DFT results

zinc-blende CdSe (F-43m) by r²SCAN -> calculated band-gap energy 0.97 eV; vs measured: band gap = 1.7 eV (sphalerite, 300 K, direct)